According to r2SCAN+rVV10 shifted to the HSE06 gap, KNaOsBr6 (P-31c) has a no(589 nm) of 1.90 and a refractive index for 589 nm light polarised parallel to the c-axis of 1.99.
At the DFT-r2SCAN level, Ni2SrBaP2 (P-3m1, no. 164) shows a lightness (L*) of 76, a CIELAB a* of -6, a CIE b* of 26 and a CIELAB chroma C* of 27.
According to DFT-r2SCAN, NbCa3O6 (R-3, no. 148) has a plasma energy ħω_p of 0.92 eV, a root-mean-square Fermi velocity of 0.74 ×10⁵ m/s, a ρ0 × λ of 45.2 ×10⁻¹⁶ Ω m², a lowest plasma frequency ωp of 0.80 eV, a highest plasma frequency ωp in any direction of 0.97 eV and a figure of merit ρλ along the optimal transport axis of 41.0 ×10⁻¹⁶ Ω m².
According to DFT-r2SCAN, InCuO3 (R3m, no. 160) has an avg. Bader vol. (Cu) of 9.1 Å3, an avg. Bader vol. (In) of 11.6 Å3 and an avg. Bader vol. (O) of 11.9 Å3.